Simulation summary

Crystal	Symmetry	System	Theory	Theoretical band gap [eV]
SnPSe	Pnna, orthorhombic	-3% (001) biaxial strain, out-of-plane dimension fixed	r²SCAN+rVV10	1.47